Relaxed structures from a DFT study of SiH2I2 adsorbed on Si(100)-(2×1), with one NH2 and one H on each dimer, and every NH2 on the same side of the row

They can include metastable forms and reference structures, such as a clean host or a free molecule. Learned potentials proposed many of the starting structures, and made any amorphous part.

A slab (H30I2N4Si57), relaxed in r2SCAN+rVV10 with the first 32 atoms held:
93
Lattice="10.8715 0 0 0 10.8715 0 0 0 32" pbc="T T F"
H 0.806 0.806 5.006
H 6.239 0.804 5
H 1.912 1.912 5.006
H 7.35 1.914 5
H 3.524 3.524 5.006
H 8.957 3.522 5
H 4.63 4.63 5.006
H 10.068 4.632 5
H 0.804 6.239 5
H 6.242 6.242 5.006
H 7.348 7.348 5.006
H 1.914 7.35 5
H 3.522 8.957 5
H 8.959 8.959 5.006
H 4.632 10.068 5
H 10.066 10.066 5.006
Si 0 0 5.928
Si 5.436 0 5.928
Si 2.718 2.718 5.928
Si 8.154 2.718 5.928
Si 0 5.436 5.928
Si 5.436 5.436 5.928
Si 2.718 8.154 5.928
Si 8.154 8.154 5.928
Si 4.077 1.359 7.287
Si 9.513 1.359 7.287
Si 1.359 4.077 7.287
Si 6.795 4.077 7.287
Si 4.077 6.795 7.287
Si 9.513 6.795 7.287
Si 1.359 9.513 7.287
Si 6.795 9.513 7.287
Si 8.129 0.024 8.641
Si 5.455 2.696 8.646
Si 10.85 2.743 8.645
Si 8.18 5.414 8.644
Si 2.695 5.456 8.643
Si 0.023 8.127 8.643
Si 5.414 8.178 8.643
Si 2.741 10.852 8.644
Si 1.364 1.367 9.923
Si 4.073 4.077 9.926
Si 6.799 6.798 9.917
Si 9.506 9.508 9.911
Si 6.794 1.36 10.08
Si 9.517 4.081 10.086
Si 1.356 6.784 10.082
Si 4.078 9.515 10.08
Si 5.445 5.435 11.23
Si 8.157 8.153 11.243
Si 0 10.864 11.217
Si 2.719 2.722 11.259
Si 8.159 2.716 11.475
Si 0.009 5.425 11.501
Si 2.725 8.139 11.466
Si 5.445 10.867 11.482
Si 9.601 1.286 12.707
Si 4.018 1.429 12.731
Si 6.73 4.152 12.719
Si 4.174 6.732 12.715
Si 9.439 6.865 12.734
Si 6.885 9.449 12.736
Si 1.28 9.566 12.692
Si 1.451 4.01 12.774
Si 2.209 0.476 13.897
Si 4.943 3.229 13.944
Si 7.637 5.947 13.944
Si 10.364 8.666 13.938
Si 0.503 2.204 13.971
Si 3.263 4.969 13.985
Si 5.947 7.679 13.979
Si 8.677 10.396 13.971
H 2.604 0.011 15.266
H 5.351 2.863 15.337
H 8.016 5.561 15.34
H 10.76 8.298 15.336
N 8.391 0.053 15.612
N 0.102 2.605 15.631
N 3.029 5.536 15.611
N 5.63 8.174 15.612
H 7.746 0.829 15.714
H 2.528 6.406 15.732
H 10.729 3.568 15.821
H 5.223 9.089 15.761
H 2.853 2.471 15.989
H 10.288 1.994 16.062
H 5.177 7.499 16.216
H 2.757 4.887 16.339
H 8.111 10.199 16.262
H 1.467 0.808 17.291
Si 2.53 1.819 17.269
I 4.606 0.649 17.929
I 2.007 3.565 18.908

A slab (H30I2N4Si57), relaxed in r2SCAN+rVV10 with the first 32 atoms held:
93
Lattice="10.8715 0 0 0 10.8715 0 0 0 32" pbc="T T F"
H 0.806 0.806 5.006
H 6.239 0.804 5
H 1.912 1.912 5.006
H 7.35 1.914 5
H 3.524 3.524 5.006
H 8.957 3.522 5
H 4.63 4.63 5.006
H 10.068 4.632 5
H 0.804 6.239 5
H 6.242 6.242 5.006
H 7.348 7.348 5.006
H 1.914 7.35 5
H 3.522 8.957 5
H 8.959 8.959 5.006
H 4.632 10.068 5
H 10.066 10.066 5.006
Si 0 0 5.928
Si 5.436 0 5.928
Si 2.718 2.718 5.928
Si 8.154 2.718 5.928
Si 0 5.436 5.928
Si 5.436 5.436 5.928
Si 2.718 8.154 5.928
Si 8.154 8.154 5.928
Si 4.077 1.359 7.287
Si 9.513 1.359 7.287
Si 1.359 4.077 7.287
Si 6.795 4.077 7.287
Si 4.077 6.795 7.287
Si 9.513 6.795 7.287
Si 1.359 9.513 7.287
Si 6.795 9.513 7.287
Si 8.132 0.025 8.644
Si 5.462 2.702 8.646
Si 10.846 2.741 8.642
Si 8.166 5.415 8.644
Si 2.697 5.461 8.644
Si 0.028 8.135 8.644
Si 5.412 8.175 8.645
Si 2.742 10.839 8.64
Si 1.352 1.344 9.904
Si 4.088 4.093 9.926
Si 6.787 6.795 9.931
Si 9.519 9.518 9.919
Si 6.796 1.362 10.082
Si 9.5 4.075 10.075
Si 1.371 6.804 10.083
Si 4.074 9.504 10.086
Si 2.734 2.69 11.195
Si 8.167 8.15 11.226
Si 0 0.004 11.25
Si 5.425 5.457 11.279
Si 10.865 5.442 11.45
Si 8.155 2.715 11.492
Si 2.73 8.147 11.511
Si 5.445 10.858 11.468
Si 1.421 3.976 12.637
Si 4.005 1.413 12.705
Si 6.725 4.155 12.74
Si 9.451 6.867 12.718
Si 6.894 9.444 12.703
Si 1.28 9.583 12.737
Si 9.594 1.294 12.752
Si 4.173 6.757 12.82
Si 2.216 0.507 13.94
Si 4.925 3.199 13.928
Si 3.196 4.88 13.869
Si 10.354 8.661 13.949
Si 0.537 2.238 13.958
Si 7.677 5.936 13.953
Si 6.03 7.694 14.025
Si 8.654 10.387 13.982
H 2.6 0.152 15.343
H 5.264 2.821 15.335
H 8.075 5.553 15.343
H 10.74 8.268 15.34
N 0.324 2.825 15.599
N 2.574 5.177 15.56
H 1.994 6.015 15.584
N 8.311 10.866 15.608
H 10.45 3.5 15.732
H 4.971 5.579 15.72
N 5.935 8.259 15.655
H 7.966 0.929 15.774
H 1.954 4.402 15.832
H 5.226 8.935 15.907
H 7.801 10.201 16.177
H 0.225 2.11 16.312
H 6.065 7.6 16.419
Si 4.113 5.397 16.917
H 3.752 4.077 17.465
I 2.937 7.389 17.854
I 6.285 5.579 18.408

A slab (H30I2N4Si57), relaxed in r2SCAN+rVV10 with the first 32 atoms held:
93
Lattice="10.8715 0 0 0 10.8715 0 0 0 32" pbc="T T F"
H 0.806 0.806 5.006
H 6.239 0.804 5
H 1.912 1.912 5.006
H 7.35 1.914 5
H 3.524 3.524 5.006
H 8.957 3.522 5
H 4.63 4.63 5.006
H 10.068 4.632 5
H 0.804 6.239 5
H 6.242 6.242 5.006
H 7.348 7.348 5.006
H 1.914 7.35 5
H 3.522 8.957 5
H 8.959 8.959 5.006
H 4.632 10.068 5
H 10.066 10.066 5.006
Si 0 0 5.928
Si 5.436 0 5.928
Si 2.718 2.718 5.928
Si 8.154 2.718 5.928
Si 0 5.436 5.928
Si 5.436 5.436 5.928
Si 2.718 8.154 5.928
Si 8.154 8.154 5.928
Si 4.077 1.359 7.287
Si 9.513 1.359 7.287
Si 1.359 4.077 7.287
Si 6.795 4.077 7.287
Si 4.077 6.795 7.287
Si 9.513 6.795 7.287
Si 1.359 9.513 7.287
Si 6.795 9.513 7.287
Si 8.136 0.02 8.642
Si 5.463 2.702 8.643
Si 10.851 2.737 8.64
Si 8.161 5.418 8.646
Si 2.698 5.465 8.643
Si 0.032 8.137 8.646
Si 5.405 8.177 8.646
Si 2.74 10.834 8.644
Si 1.349 1.335 9.911
Si 4.094 4.101 9.918
Si 6.773 6.795 9.932
Si 9.524 9.52 9.923
Si 6.79 1.35 10.072
Si 9.511 4.081 10.065
Si 1.389 6.821 10.088
Si 4.058 9.489 10.099
Si 2.751 2.686 11.177
Si 8.161 8.148 11.214
Si 5.396 5.477 11.294
Si 0.011 10.86 11.272
Si 0.011 5.458 11.433
Si 8.159 2.709 11.455
Si 5.435 10.844 11.462
Si 2.724 8.148 11.569
Si 1.439 3.982 12.604
Si 9.575 1.298 12.735
Si 4 1.402 12.697
Si 6.735 4.146 12.683
Si 9.47 6.88 12.696
Si 6.878 9.43 12.693
Si 1.273 9.584 12.808
Si 4.165 6.759 12.908
Si 0.52 2.262 13.906
Si 4.979 3.166 13.896
Si 3.226 4.817 13.882
Si 7.713 5.899 13.895
Si 2.202 0.545 13.959
Si 6.085 7.653 14.034
Si 10.304 8.68 13.97
Si 8.616 10.4 13.961
H 5.379 2.803 15.288
H 8.104 5.505 15.291
H 2.575 0.296 15.377
H 10.559 8.273 15.378
N 0.288 2.931 15.535
N 8.23 0.008 15.583
H 10.311 3.479 15.64
N 2.463 4.951 15.608
H 2.049 5.912 15.65
H 7.8 0.915 15.705
H 1.691 4.235 15.665
N 6.133 8.138 15.703
H 5.299 8.624 16.03
H 7.709 10.187 16.113
I 2.669 8.191 16.209
H 0.303 2.244 16.282
H 6.316 7.387 16.357
H 4.861 5.293 16.72
Si 3.494 4.89 17.094
I 3.494 2.536 17.79
H 2.868 5.647 18.182

A slab (H30I2N4Si57), relaxed in r2SCAN+rVV10 with the first 32 atoms held:
93
Lattice="10.8715 0 0 0 10.8715 0 0 0 32" pbc="T T F"
H 0.806 0.806 5.006
H 6.239 0.804 5
H 1.912 1.912 5.006
H 7.35 1.914 5
H 3.524 3.524 5.006
H 8.957 3.522 5
H 4.63 4.63 5.006
H 10.068 4.632 5
H 0.804 6.239 5
H 6.242 6.242 5.006
H 7.348 7.348 5.006
H 1.914 7.35 5
H 3.522 8.957 5
H 8.959 8.959 5.006
H 4.632 10.068 5
H 10.066 10.066 5.006
Si 0 0 5.928
Si 5.436 0 5.928
Si 2.718 2.718 5.928
Si 8.154 2.718 5.928
Si 0 5.436 5.928
Si 5.436 5.436 5.928
Si 2.718 8.154 5.928
Si 8.154 8.154 5.928
Si 4.077 1.359 7.287
Si 9.513 1.359 7.287
Si 1.359 4.077 7.287
Si 6.795 4.077 7.287
Si 4.077 6.795 7.287
Si 9.513 6.795 7.287
Si 1.359 9.513 7.287
Si 6.795 9.513 7.287
Si 8.134 0.02 8.64
Si 5.45 2.703 8.643
Si 10.853 2.736 8.643
Si 8.172 5.418 8.643
Si 2.697 5.464 8.643
Si 0.031 8.127 8.644
Si 5.406 8.178 8.646
Si 2.74 10.846 8.646
Si 1.356 1.349 9.925
Si 4.081 4.097 9.928
Si 6.786 6.798 9.921
Si 9.519 9.507 9.912
Si 6.776 1.347 10.064
Si 9.525 4.086 10.069
Si 1.383 6.808 10.092
Si 4.061 9.502 10.092
Si 2.725 2.718 11.227
Si 8.152 8.156 11.224
Si 0.027 10.827 11.245
Si 5.424 5.465 11.268
Si 8.144 2.716 11.426
Si 0.019 5.45 11.47
Si 2.724 8.154 11.54
Si 5.431 10.85 11.476
Si 9.535 1.254 12.648
Si 3.992 1.415 12.709
Si 1.445 4.015 12.721
Si 6.744 4.14 12.692
Si 9.462 6.883 12.697
Si 6.868 9.43 12.723
Si 4.196 6.776 12.822
Si 1.281 9.563 12.812
Si 0.456 2.169 13.822
Si 4.972 3.185 13.903
Si 3.304 4.905 13.916
Si 7.713 5.902 13.899
Si 2.196 0.528 13.955
Si 6.062 7.637 14.039
Si 10.316 8.661 13.979
Si 8.639 10.387 13.957
H 5.319 2.844 15.321
H 0.498 4.974 15.275
H 8.107 5.505 15.292
H 2.533 0.358 15.389
H 10.559 8.252 15.387
N 10.84 2.651 15.544
N 8.347 0.073 15.583
H 9.899 3.041 15.575
H 7.661 0.814 15.67
N 2.856 5.178 15.678
N 6.005 8.039 15.716
H 2.301 2.88 15.758
H 2.649 6.194 15.872
Si 1.357 4.007 16.01
H 5.144 8.469 16.059
H 10.833 1.833 16.154
H 8.088 10.211 16.235
H 3.642 4.942 16.282
H 6.283 7.312 16.361
I 2.569 8.464 16.354
I 0.999 4.241 18.424
